We ran r²SCAN-L on D019 MoIr3 (-1.5% uniaxial strain along [1-100]) and found that its near-Fermi-level density of states (DOS, window half-width ≈ 0.2 eV) is 0.639 states/eV per atom, its ΔE vs. the undeformed cell is 5.683 meV atom⁻¹ and its tension-positive uniaxial stress is -7.833 GPa. When WFe2Ni (P4/mmm, #123) (+1.6% biaxial strain in the (001) plane, other dimensions held) is calculated with PBEsol+SOC, the near-Fermi-level density of states (DOS, window half-width ≈ 0.2 eV) is 0.835 states/eV per atom, the largest single-site spin moment (m_max) is 1.087 Bohr magnetons and the largest orbital moment magnitude on any atom is 0.039 Bohr magnetons. We ran PBEsol on Hf3FeRh2 (P4/mmm) and found that its near-Fermi-level density of states (DOS, window half-width ≈ 0.2 eV) is 0.742 states/eV per atom, its spin polarization P close to the Fermi level is 14.68 % and its largest single-site spin moment (m_max) is 0.489 Bohr magnetons. When WNi7 (P-6m2, #187) is calculated with WC (remark: doubtful: the average over energy may be far from the value at the Fermi level itself, and can even change the other way), the near-Fermi-level density of states (DOS, window half-width ≈ 0.2 eV) is 0.966 states/eV per atom. When VO2(R) is calculated with TPSS, the near-Fermi-level density of states (DOS, window half-width ≈ 0.2 eV) is 0.479 states/eV per atom, the spin polarization P close to the Fermi level is 99.57 % and the largest single-site spin moment (m_max) is 1.041 Bohr magnetons. When Heusler Ni2CuSn is calculated with r²SCAN, the near-Fermi-level density of states (DOS, window half-width ≈ 0.2 eV) is 0.518 states/eV per atom and the average Fermi velocity is 6.482 10⁵ m/s. We ran mBEEF on YPt2B2C (I4/mmm) and found that its near-Fermi-level density of states (DOS, window half-width ≈ 0.2 eV) is 0.326 states/eV per atom. When TaNbPdSe6 (Cm, #8) is calculated with rVV10, the near-Fermi-level density of states (DOS, window half-width ≈ 0.2 eV) is 0.166 states/eV per atom. We ran PBEsol on TiMnCrO6 (P312, #149) (remark: not the ground state) and found that its near-Fermi-level density of states (DOS, window half-width ≈ 0.2 eV) is 0.432 states/eV per atom, its spin polarization P close to the Fermi level is 99.89 % and its largest single-site spin moment (m_max) is 2.633 Bohr magnetons. We ran LDA on HfRu2Cu (P4/mmm, #123) (at 8 GPa) and found that its near-Fermi-level density of states (DOS, window half-width ≈ 0.2 eV) is 1.060 states/eV per atom and its average Fermi velocity is 3.539 10⁵ m/s. When Nb3Au2 (I4/mmm, #139) (+1% biaxial strain in the (001) plane) is calculated with TM, the near-Fermi-level density of states (DOS, window half-width ≈ 0.2 eV) is 0.670 states/eV per atom. When USbSe (P4/nmm, #129) is calculated with r²SCAN, the near-Fermi-level density of states (DOS, window half-width ≈ 0.2 eV) is 0.659 states/eV per atom, the spin polarization P close to the Fermi level is 75.04 % and the largest single-site spin moment (m_max) is 2.612 Bohr magnetons. Measurements on it find an ordered moment of 1.5 μB (ZrSiS type, for U). We ran OFR2 on Mn3CoNi4 (P4/mmm, #123) and found that its near-Fermi-level density of states (DOS, window half-width ≈ 0.2 eV) is 1.091 states/eV per atom, its spin polarization P close to the Fermi level is 21.79 % and its largest single-site spin moment (m_max) is 1.916 Bohr magnetons. When Zr6CSn (R-3, #148) is calculated with r²SCAN+SOC, the near-Fermi-level density of states (DOS, window half-width ≈ 0.2 eV) is 0.840 states/eV per atom. We ran HSE12s on ScPt2Ag (P4/mmm) and found that its near-Fermi-level density of states (DOS, window half-width ≈ 0.2 eV) is 0.139 states/eV per atom. When Ba2In7Sn (P-4m2, #115) (-0.5% uniaxial strain along [110]) is calculated with BLYP (remark: doubtful), the near-Fermi-level density of states (DOS, window half-width ≈ 0.2 eV) is 0.292 states/eV per atom. When SrIn (R-3m, #166) (started as R-3m) is calculated with r²SCAN, the near-Fermi-level density of states (DOS, window half-width ≈ 0.2 eV) is 0.228 states/eV per atom, the average Fermi velocity is 3.064 10⁵ m/s, the Hill-averaged shear modulus G_H is 15.57 GPa, the modulus of elasticity (Hill average) is 38.35 GPa, the C11 is 48.28 GPa and the C12 is 22.11 GPa. When Pd2AgSb (P4/mmm, #123) is calculated with MS0, the near-Fermi-level density of states (DOS, window half-width ≈ 0.2 eV) is 0.409 states/eV per atom and the average Fermi velocity is 7.082 10⁵ m/s. When MnCo2In (Fm-3m, #225) is calculated with optB88-vdW, the near-Fermi-level density of states (DOS, window half-width ≈ 0.2 eV) is 0.862 states/eV per atom, the average Fermi velocity is 1.942 10⁵ m/s, the spin polarization P close to the Fermi level is 30.07 %, the Hill-averaged shear modulus G_H is 61.48 GPa, the modulus of elasticity (Hill average) is 163.5 GPa and the C11 is 202.7 GPa. We ran r²SCAN on Ni2CuSn4 (R-3m, #166) and found that its near-Fermi-level density of states (DOS, window half-width ≈ 0.2 eV) is 0.323 states/eV per atom. We ran PBEsol on Mn3Co3Ni (I4mm, #107) (remark: not the ground state) and found that its near-Fermi-level density of states (DOS, window half-width ≈ 0.2 eV) is 1.397 states/eV per atom, its spin polarization P close to the Fermi level is 4.38 % and its largest single-site spin moment (m_max) is 0.533 Bohr magnetons. When FeAlSi2 (Cmcm, #63) (+4.5% uniaxial strain along [001]) is calculated with TPSS, the near-Fermi-level density of states (DOS, window half-width ≈ 0.2 eV) is 0.368 states/eV per atom. When Nb3Al (P4/mmm) is calculated with r²SCAN-L, the near-Fermi-level density of states (DOS, window half-width ≈ 0.2 eV) is 0.681 states/eV per atom. We ran r²SCAN on Nb3Pt2 (P6_3/mmc, #194) and found that its near-Fermi-level density of states (DOS, window half-width ≈ 0.2 eV) is 0.847 states/eV per atom, its Hill-averaged shear modulus G_H is 28.38 GPa, its modulus of elasticity (Hill average) is 80.98 GPa, its C11 is 190.0 GPa, its C12 is 178.0 GPa and its C13 is 164.9 GPa. When Sr2Ir (Fm-3m) is calculated with r²SCAN-L, the near-Fermi-level density of states (DOS, window half-width ≈ 0.2 eV) is 0.917 states/eV per atom and the average Fermi velocity is 3.446 10⁵ m/s. When AuGaTeSe (P4mm) is calculated with TPSS, the near-Fermi-level density of states (DOS, window half-width ≈ 0.2 eV) is 0.365 states/eV per atom. We ran r²SCAN on FeCoPtNi (Pmmm) (+1% biaxial strain in the (001) plane, other dimensions held) and found that its near-Fermi-level density of states (DOS, window half-width ≈ 0.2 eV) is 0.515 states/eV per atom, its spin polarization P close to the Fermi level is -44.02 % and its largest single-site spin moment (m_max) is 3.158 Bohr magnetons. We ran GW (G0W0 from PBE) on D022 TaAl3 and found that its near-Fermi-level density of states (DOS, window half-width ≈ 0.2 eV) is 0.140 states/eV per atom. We ran HSE06 on Co2AuAl4 (Imm2, #44) and found that its near-Fermi-level density of states (DOS, window half-width ≈ 0.2 eV) is 0.292 states/eV per atom. We ran MS-PBEl on WGe2 (I4/mmm) (-1.2% biaxial strain in the (110) plane) and found that its near-Fermi-level density of states (DOS, window half-width ≈ 0.2 eV) is 0.233 states/eV per atom and its average Fermi velocity is 4.578 10⁵ m/s. We ran LDA on Ni5Pd (P4/mmm) (spins ferromagnetic) and found that its near-Fermi-level density of states (DOS, window half-width ≈ 0.2 eV) is 1.782 states/eV per atom, its spin polarization P close to the Fermi level is -76.78 % and its largest single-site spin moment (m_max) is 0.635 Bohr magnetons. When SnFe3 (Pm-3m) is calculated with LDA, the near-Fermi-level density of states (DOS, window half-width ≈ 0.2 eV) is 0.930 states/eV per atom, the average Fermi velocity is 2.156 10⁵ m/s, the spin polarization P close to the Fermi level is -70.09 %, the Hill-averaged shear modulus G_H is 67.75 GPa, the modulus of elasticity (Hill average) is 181.9 GPa and the C11 is 237.9 GPa.